Computed values

## Cs₂NaWF₆ in Fm-3m, barium-for-cesium substitution, 1 in 6
PBEsol results
substitution energy E_sub: -0.41 eV

## face-centered cubic platinum, molybdenum at a substitutional site, 1 in 27
optB86b-vdW results
remark: doubtful: it includes the strain energy of another functional's geometry
substitution energy E_sub: -1.63 eV

## Pt7PdGe2Si6 in Pm, neutral Pt vacancy (site 4 of 7), 32-atom cell, from the pure elements
HSE06 results
remark: doubtful: it includes the strain energy of another functional's geometry
ΔE_f: 2.50 eV

## CaPt₂B₂C in I4/mmm, neutral carbon vacancy, 30-atom cell
PBEsol results
density of states N(E) averaged over approximately E_F ± 0.4 eV: 0.190 states/eV per atom

## Mn₂Zn₅Ga in Pbam, neutral manganese vacancy, 32-atom cell, from the pure elements
HSE06 results
remark: doubtful: it includes the strain energy of another functional's geometry
ΔE_f: 0.59 eV

## Ti₃Re₈Al in P3m1
LAK results
density of states N(E) averaged over approximately E_F ± 0.4 eV: 0.711 states/eV per atom

## Rb₂MgCl₂I₂ in I4/mmm, (100)-oriented surface, 5.1 Å film
r²SCAN results
E_vac − E_CBM: 1.66 eV

## FePdP in P4/nmm, (100)-oriented surface, 5.4 Å film
LDA results
density of states N(E) averaged over approximately E_F ± 0.2 eV: 0.924 states/eV per atom
spin polarization near the Fermi level: -39.28 %
maximum atom-resolved spin moment: 1.897 μ_B

## Ru₂AuAl₃ in P4/mmm, (110)-oriented surface, 4.3 Å film
r²SCAN results
mean NN distance: 2.541 Å
slab thickness between the outermost nuclei: 2.603 Å
min. internuclear distance: 2.501 Å

## Li2TeI6, Se substituting for Te in a sheet, 1 in 7
PBEsol results
E_vac − E_CBM: 4.46 eV

## Ca₂MgS₃ in P-3m1, phosphorus-for-sulfur substitution (next to 6 Ca), 1 in 12
r²SCAN results
cell length a: 3.908 Å
unit cell dimension c: 9.689 Å
average distance from the impurity site to the 6 nearest atoms: 2.856 Å
atomic volume change ΔΩ/Ω_0: 0.779 %

## RuCo₄Ni in Amm2, (110)-oriented surface, 5.3 Å film
HSE06 results
remark: doubtful: it includes the strain energy of another functional's geometry
γ_surf: 1.79 J/m2